* Ba4Pt in Pm-3m: MACE-MPA-0 (machine-learned potential) (remark: without LO-TO splitting) highest zone-center phonon 90 cm-1
* CoIr2Y2 in #71: BLYP calculated band gap 0.00 eV
* Cu2NiSc2 in #139: vdW-DF-cx density of states within about 0.2 eV of the Fermi level 0.507 states/eV per atom
* hexagonal diamond Si in P63/mmc, -1.2% biaxial strain in the (11-20) plane: HSE calculated smallest direct gap 1.594 eV [expt.: unstrained Si (phase not stated): smallest direct gap 3.4 eV (4.2 K, at the Γ point)]
* Zn6AgSc in #38: GGA-PBEsol density of states within about 0.4 eV of the Fermi level 0.405 states/eV per atom, energy relative to the P4/mmm order 35.12 meV/atom
* ordered Si0.5Ge0.375Sn0.125 in #25, +3% (010) biaxial strain: r²SCAN volume 23.8 Å³/atom
* tantalum ditelluride in #187: rev-vdW-DF2 density of states within about 0.4 eV of the Fermi level 0.723 states/eV per atom
* CoVGe in #215: PET-OMat-S (machine-learned potential) transverse speed of sound in a polycrystal 3.139 km/s, elastic Debye temperature 427.4 K
* NiCo3Ir in #44, -2% (010) biaxial strain: rVV10 calculated band gap 0.00 eV
* ordered Ag2Zn0.5Cd0.5O4 in #216, at the lattice parameters of Cu4ZnCdO8: GGA-PBEsol (remark: doubtful: the cells may be in different spin or electronic states, so their differences needn't come from the stated change) density of states within about 0.4 eV of the Fermi level 0.887 states/eV per atom
* TaCu2LiSeS3 in #5: GGA-PBEsol (remark: doubtful) electron effective mass 1.03 m_e
* BiTi2Sc2Sb in #107: SG4 volume 20.9 Å³/atom
* Mg2TiSiN4 in Pmn21, +0.5% biaxial strain in the (001) plane: DD-RSH-CAM calculated smallest direct gap 5.117 eV
* Al2Fe2Y in #139: vdW-DF-cx density of states within about 0.2 eV of the Fermi level 1.052 states/eV per atom, spin polarisation near the Fermi level -36.18 %, largest spin moment on one atom 0.661 μB
* Co4FeCr3 in #139: GGA-PBEsol (remark: doubtful) lattice constant a 3.460 Å, lattice constant c 13.91 Å, density 8.927 g/cm³, mean distance to the nearest neighbour 2.442 Å, shortest distance from Cr to its first shell of neighbours 2.440 Å, longest distance from Cr to its first shell of neighbours 2.474 Å
* C5FeTe5 in #15: rVV10 hole mass (harmonic mean over directions) 0.583 m_e
* SnLa2Br2 in #164: evGW0@r²SCAN calculated band gap 0.37 eV
* GaSc3 in #194: SevenNet-0 (machine-learned potential) volume 21.3 Å³/atom
* GaPtHfLi in #216: GGA-PBEsol elastic constant C44 112.1 GPa, median energy of the optical transitions 3.278 eV, Poisson's ratio (Hill average) 0.289, longitudinal speed of sound in a polycrystal 4.487 km/s, transverse speed of sound in a polycrystal 2.444 km/s, elastic Debye temperature 328.1 K
* In8Cd in #139: LDA (VWN) (remark: doubtful) density of states within about 0.2 eV of the Fermi level 0.414 states/eV per atom
* In2Ga2As3Sb in Fmm2: r²SCAN (remark: doubtful: the gap is so narrow that the bands may be crossed or inverted) calculated band gap 0.08 eV
* GaYCl6 in #225: GGA-PBEsol Poisson's ratio (Hill average) 0.300, longitudinal speed of sound in a polycrystal 5.330 km/s, transverse speed of sound in a polycrystal 2.848 km/s, elastic Debye temperature 303.5 K
* NiRu3 in #25, +0.75% (001) biaxial strain: LAK density of states within about 0.2 eV of the Fermi level 1.044 states/eV per atom, mean Fermi velocity 3.489 10⁵ m/s, energy relative to the unstrained cell 2.241 meV/atom, mean in-plane stress, positive in tension 3.648 GPa
* C10H8N6 in #4, under an applied pressure of 0.5 GPa: LAK (remark: doubtful) electron effective mass 3.72 m_e